Simulation summary

- Zr6C2NSe3 [C2/m]: r2SCAN reflectivity for light of wavelength 450 nm 37 %, reflectivity for light of wavelength 550 nm 38 %, reflectivity for light of wavelength 633 nm 47 %, reflectivity for light of wavelength 650 nm 48 %
- LaPd2GaGe [P4/nmm]: r2SCAN reflectivity for light of wavelength 450 nm 42 %, reflectivity for light of wavelength 550 nm 51 %, reflectivity for light of wavelength 633 nm 56 %, reflectivity for light of wavelength 650 nm 57 %
- Sr4Ag3Zn [Pmm2]: r2SCAN reflectivity for light of wavelength 450 nm 58 %, reflectivity for light of wavelength 550 nm 65 %, reflectivity for light of wavelength 633 nm 64 %, reflectivity for light of wavelength 650 nm 64 %
- Y5SnTe4 [I4/m]: r²SCAN+rVV10 reflectivity for light of wavelength 450 nm 30 %, reflectivity for light of wavelength 550 nm 34 %, reflectivity for light of wavelength 633 nm 30 %, reflectivity for light of wavelength 650 nm 29 %
- CaLa2Rh4Ga3 [P-4m2]: r2SCAN reflectivity for light of wavelength 450 nm 54 %, reflectivity for light of wavelength 550 nm 55 %, reflectivity for light of wavelength 633 nm 50 %, reflectivity for light of wavelength 650 nm 49 %
- PdCu5Al2 [Pbam]: r2SCAN reflectivity for light of wavelength 450 nm 45 %, reflectivity for light of wavelength 550 nm 54 %, reflectivity for light of wavelength 633 nm 72 %, reflectivity for light of wavelength 650 nm 76 %
- Pt2AuIn [Pmmm]: r2SCAN reflectivity for light of wavelength 450 nm 53 %, reflectivity for light of wavelength 550 nm 54 %, reflectivity for light of wavelength 633 nm 57 %, reflectivity for light of wavelength 650 nm 59 %
- Pd9Te4 [P21/c]: r2SCAN reflectivity for light of wavelength 450 nm 47 %, reflectivity for light of wavelength 550 nm 53 %, reflectivity for light of wavelength 633 nm 58 %, reflectivity for light of wavelength 650 nm 59 %
- TbRu2CP [Cmcm]: r2SCAN reflectivity for light of wavelength 450 nm 48 %, reflectivity for light of wavelength 550 nm 48 %, reflectivity for light of wavelength 633 nm 48 %, reflectivity for light of wavelength 650 nm 49 %
- YNiRuGa2 [I-4m2]: r2SCAN reflectivity for light of wavelength 450 nm 43 %, reflectivity for light of wavelength 550 nm 54 %, reflectivity for light of wavelength 633 nm 58 %, reflectivity for light of wavelength 650 nm 58 %
- SrNi2In5 [Immm]: r2SCAN reflectivity for light of wavelength 450 nm 57 %, reflectivity for light of wavelength 550 nm 52 %, reflectivity for light of wavelength 633 nm 57 %, reflectivity for light of wavelength 650 nm 58 %
- HfNiRhAl [F-43m]: r2SCAN reflectivity for light of wavelength 450 nm 42 %, reflectivity for light of wavelength 550 nm 37 %, reflectivity for light of wavelength 633 nm 39 %, reflectivity for light of wavelength 650 nm 40 %